surface-hydroxylated m-ZrO2(-111) (4.5 OH_br/nm²), Hf atom (in C7H12HfNO; bonded to O, N and 5 C, and to 2 O of the surface) of the adsorbed product of the step O-Hf(C5H5)(NMe2)2* + H2O → O-Hf(C5H5)(NMe2)(OH)* + HNMe2 (earlier: HfCp(NMe2)3 binds at O-H and loses NMe2 as HNMe2), surface coverage 0.75 nm⁻² by r²SCAN ΔSCF on r²SCAN+rVV10 geometries (remark: not checked against measurements; the product may have lower forms; less sure for a transition metal in a compound) -> core-level shift (CLS) of Hf 4f7/2 referenced to Hf with 3 N and 5 C bonded neighbors in the isolated HfCp(NMe2)3 molecule 0.36 eV, initial-state part of the Hf 4f7/2 shift (relative to Hf bonded to 3 N and 5 C in gaseous HfCp(NMe2)3) 1.18 eV, final-state (screening) part of the Hf 4f7/2 shift (relative to Hf bonded to 3 N and 5 C in gaseous HfCp(NMe2)3) -0.82 eV
a-HfO2 (6.7 OH/nm²), Hf atom (bonded to 4 I, and to 2 O of the surface) of intact adsorbed HfI4, surface coverage 0.84 nm⁻² by PBEsol ΔSCF on r²SCAN+rVV10 geometries (remark: its lab check passed, but had no case like this; one small patch, and a learned potential made the glass; less sure for a transition metal in a compound) -> XPS chemical shift of Hf 4f7/2 from the substrate component 0.79 eV
bare (111)-oriented aluminum surface, Hf atom (bonded to 4 N, and to 2 Al of the surface) of intact adsorbed Hf(NMe2)4, surface coverage 0.91 nm⁻² by r²SCAN ΔSCF on r²SCAN+rVV10 geometries (remark: not checked against measurements; less sure for a transition metal in a compound) -> core-level Hf 4f7/2 binding-energy shift (relative to Hf bonded to 4 N in gaseous Hf(NMe2)4, after adding the adsorbate-free surface's work function) -0.32 eV, initial-state part of the Hf 4f7/2 shift (relative to Hf bonded to 4 N in gaseous Hf(NMe2)4, after adding the adsorbate-free surface's work function) 2.13 eV, final-state (screening) part of the Hf 4f7/2 shift (relative to Hf bonded to 4 N in gaseous Hf(NMe2)4, after adding the adsorbate-free surface's work function) -2.45 eV
OH/H-terminated Si(100)-(2×1) (one of each per dimer, all OH on the same side of the dimer row), Hf atom (bonded to 4 Cl, and to 2 O of the surface) of intact adsorbed HfCl4, surface coverage 0.85 nm⁻² by PBEsol ΔSCF on r²SCAN+rVV10 geometries (remark: not checked against measurements; less sure, as electrons probably drifted into a level that the hole pulls down; less sure for a transition metal in a compound) -> E_B(Hf 4f7/2) − E_B(Hf 4f7/2 of Hf bonded to 4 Cl in gas-phase HfCl4) -2.57 eV
dried a-SiO2 with strained, exposed Si atoms and 1.4 free OH groups per nm², Hf atom (bonded to 4 O, and to O of the surface) of intact adsorbed Hf(OMe)4, surface coverage 0.69 nm⁻² by HSE06 ΔSCF on r²SCAN+rVV10 geometries (remark: not checked against measurements; one small patch, and a learned potential made the glass; the surface is metastable, as it has a lower form; at best metastable, as a reacted form is lower; less sure for a transition metal in a compound) -> core-level Hf 4f7/2 binding-energy shift (relative to Hf bonded to 4 O in gaseous Hf(OMe)4) 1.54 eV
hydroxylated anatase TiO2(001) at a terminal OH coverage of 4.7 nm⁻², Hf atom (in Cl3Hf; bonded to 3 Cl, and to 2 O of the surface) of the adsorbed product of the step O-H* + HfCl4 → O-HfCl3* + HCl, surface coverage 0.78 nm⁻² by r²SCAN ΔSCF on r²SCAN+rVV10 geometries (remark: not checked against measurements; the real surface's full reconstruction is left out; the product may have lower forms; less sure for a transition metal in a compound) -> E_B(Hf 4f7/2) − E_B(Hf 4f7/2 of Hf bonded to 4 Cl in gas-phase HfCl4) -1.92 eV, initial-state contribution to the Hf 4f7/2 core-level shift relative to Hf bonded to 4 Cl in gas-phase HfCl4 -0.76 eV, screening term in ΔE_B(Hf 4f7/2) relative to Hf bound to 4 Cl in HfCl4(g) -1.16 eV